Simulation summary

Crystal & Case & Functional & Remark & Result \\
\hline
amorphous indium gallium oxide with an atomic In:Ga ratio of 1:2 & Ga atom (bonded to 4 O at 1.85 to 1.89 Å), defect-free, quenched sample 7 & DFT (r2SCAN) & such values missed their lab check; a learned potential made the glass & quadrupole coupling C_Q of ⁷¹Ga -15.8 MHz; field-gradient asymmetry η 0.63 \\
amorphous indium gallium oxide with an atomic In:Ga ratio of 1:5 & Ga atom (bonded to 4 O at 1.84 to 1.96 Å), defect-free, quenched sample 6 & DFT (r2SCAN) & such values missed their lab check; a learned potential made the glass & quadrupole coupling C_Q of ⁷¹Ga -28.3 MHz; field-gradient asymmetry η 0.66 \\
a-InGaZnO (In:Ga:Zn = 1:4:1) & Ga atom (bonded to 4 O; 3.58 Å from the defect) (the higher in coupling of 2 such) at an O vacancy (charge +2; the missing O was bonded to 2 Ga and 2 Zn; nearest metals Ga at 2.0 Å, Zn at 2.4 Å, Ga at 2.8 Å, Zn at 2.9 Å and Zn at 3.3 Å) & HSE06 on r2SCAN geometries & such values missed their lab check; a learned potential made the glass & quadrupole coupling C_Q of ⁷¹Ga 34.7 MHz \\
amorphous Ga-Zn oxide (Ga:Zn = 2:1) & Ga atom (bonded to 4 O at 1.81 to 1.86 Å), defect-free, quenched sample 6 & DFT (r2SCAN) & such values missed their lab check; a learned potential made the glass & quadrupole coupling C_Q of ⁷¹Ga 18.6 MHz; field-gradient asymmetry η 0.46 \\
amorphous form of Ga2O3 & Ga atom (with a share of the trapped electrons; neighbours O at 1.87, 1.88 and 1.91 Å; nearest metal Ga at 2.40 Å; 3.31 Å from the defect) at interstitial H (charge -1; as a hydroxyl; nearest metals Ga at 2.3 Å, Ga at 2.3 Å, Ga at 2.4 Å, Ga at 2.5 Å and Ga at 2.9 Å) & LAK on r2SCAN geometries & such values missed their lab check; a learned potential made the glass; metals trap two of the electrons; includes a lasting rearrangement of the glass & quadrupole coupling C_Q of ⁷¹Ga -25.8 MHz; field-gradient asymmetry η 0.34 \\
amorphous gallium zinc oxide with an atomic Ga:Zn ratio of 5:1 & Ga atom (bonded to 4 O at 1.81 to 1.86 Å) (the higher in coupling of 2 such), defect-free, quenched sample 4 & DFT (r2SCAN) & such values missed their lab check; a learned potential made the glass & quadrupole coupling C_Q of ⁷¹Ga -19.2 MHz; field-gradient asymmetry η 0.72 \\
amorphous In-Ga-Zn oxide (In:Ga:Zn = 2:3:1) & Ga atom (bonded to 4 O; to 5 O without the defect; 2.80 Å from the defect) at an O vacancy (charge 0; the missing O was bonded to 1 In and 2 Ga; nearest metals Ga at 1.6 Å, In at 1.7 Å, Ga at 2.8 Å, Ga at 3.2 Å and Ga at 3.6 Å) & HSE06 on r2SCAN geometries & such values missed their lab check; a learned potential made the glass; includes a lasting rearrangement of the glass & quadrupole coupling C_Q of ⁷¹Ga -17.0 MHz \\
a-InGaZnO (In:Ga:Zn = 1:3:2) & Ga atom (bonded to 4 O; 3.27 Å from the defect) at an O vacancy with one H 2.2 Å away (charge -1; as H on metal; the missing O was bonded to 3 Ga; the metals nearest to the vacant site are Ga at 1.6 Å, Ga at 1.6 Å, Ga at 2.5 Å, Ga at 3.2 Å and Ga at 3.3 Å) & LAK on r2SCAN geometries & such values missed their lab check; a learned potential made the glass; metals trap two of the electrons, and in HSE06 such forms are almost never as stable as charge +1 & quadrupole coupling C_Q of ⁷¹Ga 22.4 MHz \\